DFT results

aqueous half-reaction [Ir(NH3)5(H2O)]⁴⁺ + e⁻ ⇌ [Ir(NH3)5(H2O)]³⁺ | ωB97M-V/C-PCM//B3LYP-D4 with no outer waters and a literature proton hydration energy (remark: the same calculation in ωB97M-V/SMD missed its lab check) | standard reduction potential vs SHE 3.50 V
the gas-phase dissociative ionization e⁻ + Pt(OH) → Pt⁺ + OH + 2 e⁻ | PBE0-D3(BJ)//ωB97X-D3(BJ) (remark: not checked against measurements) | thermochemical threshold energy at 0 K 11.95 eV
gas-phase reaction HfF4(NCMe) → HfF4 + MeCN, NCMe: acetonitrile | PBE0-D3(BJ) | Hf-N distance to the leaving ligand in the reactant 2.408 Å | total Wiberg-Mayer bond order to the leaving ligand 0.29 | relaxed force constant of the bond that breaks 73 N/m | Bader charge on the leaving ligand in the reactant 0.06 e | electronic dissociation energy to unrelaxed fragments 102 kJ/mol
product complex for the gas-phase abstraction reaction RuCl₂(CO)₃ + H → RuCl(CO)₃ + HCl, S = 1/2 | r2SCAN-D4//ωB97X-D3(BJ) (remark: not checked against measurements) | enthalpy at 298 K relative to the separated reactants -157.5 kJ/mol
Zn-substituted wurtzite GaN, 12.5% on cation sites, with 4.17% of N sites vacant to compensate, zero pressure, one Ga₄₂Zn₆N₄₆ SQS | DFT (LDA) (remark: not checked against measurements) | electromechanical coupling kt² 1.9 %
Zr(NMe2)4 adsorbed on bare α-Al2O3(0001), non-dissociative adsorption, θ = 0.73 nm⁻² | HSE06-D3//r2SCAN+rVV10 (remark: not checked against measurements) | adsorption energy (negative if bound) -6.64 eV
gas-phase reaction SiCl3(OSiH3) → SiCl2(OSiH3) + Cl | PBE0-D3(BJ) | bond dissociation enthalpy at 298 K 457.5 kJ/mol | reaction entropy at 298 K and 1 bar 149 J/(mol K)
SiO on Al-terminated γ-TiAl(110) | rev-vdW-DF2 (remark: this method missed its lab check on binding energies; some starts fell apart, so it may be short-lived) | harmonic free energy of adsorption at 10 Pa (200 °C) -1.80 eV | harmonic free energy of adsorption at 10 Pa (300 °C) -1.55 eV | harmonic free energy of adsorption at 10 Pa (400 °C) -1.30 eV
a-In-Zn-O (cation ratio In:Zn = 1:3), Zn atom (bonded to 4 O; 3.70 Å from the defect) at an O vacancy (charge 0; the missing O was bonded to 4 Zn; nearest metals Zn at 1.5 Å, Zn at 1.9 Å, Zn at 2.2 Å, Zn at 2.3 Å and Zn at 3.3 Å) | DFT (r2SCAN) (remark: not checked against measurements; a learned potential made the glass; includes a lasting rearrangement of the glass; with the core hole its sign may differ) | initial-state Zn 1s binding-energy shift (relative to its element's mean in the defect-free film) 0.26 eV | initial-state Zn 1s binding-energy shift (relative to the same atom without the defect) -0.05 eV
interstitial O in amorphous In-Ga oxide (In:Ga = 3:1), at a site where it rests at charge 0 as a peroxide ion, with O bonded to In at 2.23 Å, In at 2.24 Å, and O bonded to In at 2.07 Å, In at 2.17 Å, Fermi level at the conduction band minimum, against ½O2 | DFT (r2SCAN) (remark: a learned potential made the glass; not checked against measurements, and a related check on crystals missed; one site in one model) | formation energy (charge 0) 0.69 eV | formation energy (charge -2) -0.17 eV
Al₃Ti [I4/mmm], off-center substitutional H at the Al site, 2b sublattice of Al, Strukturbericht D0_22 | r2SCAN + defect scattering theory (remark: not checked against measurements) | residual resistivity in the dilute limit (averaged over directions) 11.4 μΩ cm per at.% | residual resistivity in the dilute limit (along a) 7.75 μΩ cm per at.% | residual resistivity in the dilute limit (along c) 18.6 μΩ cm per at.%
dissociation of CF₂I into CFI and F in the gas phase | r2SCAN-D4//ωB97X-D3(BJ) (remark: not checked against measurements) | bond dissociation energy at 0 K 4.36 eV